GW (G₀W₀@HSE06) gives tetragonal B$_2$PAs (space group I$\bar{4}$2d) a calculated band gap of 2.13 eV.
optB88-vdW predicts that monoclinic WNbGe$_2$Si$_2$ (space group Cm) has a calculated band gap of 0.00 eV.
MS-PBEl gives orthorhombic ordered K$_{0.5}$Li$_{0.5}$CuBr$_2$ (space group I222) a calculated band gap of 2.47 eV.
vdW-DF2 gives t-Se (remark: doubtful: it relaxed to a cell whose proportions differ from the given one's by over 8%) a calculated band gap of 0.76 eV. As measured, it has a band gap of 1.74 eV (hexagonal, 300 K).
evGW0@r²SCAN gives monoclinic PbNb$_2$O$_6$ (space group C2/m) a calculated band gap of 4.39 eV.
HSE06 gives Rb2TlAsO4 (space group Imm2) a calculated band gap of 4.91 eV.
HSE06 predicts that monoclinic ordered Mg$_{0.5}$Cd$_{0.25}$Zn$_{0.25}$Se (space group Cm) (biaxially strained by +1.6% in the (001) plane) has a calculated band gap of 2.53 eV.
B3PW91 predicts that rhombohedral NaYO$_2$ (space group R3m) has a calculated band gap of 5.86 eV.